According to RPBE//r2SCAN+rVV10, a neutral Sb atom on N's site in clean GaN(10-10) surface (1.32 nm² simulation cell) (remark: r2SCAN+rVV10 missed its lab check; includes a rearrangement of the surface) has an energy change on moving the atom from the sixth layer to the second layer of -4.09 eV and an E_seg (layer 6 → layer 3), negative if favorable of -0.90 eV.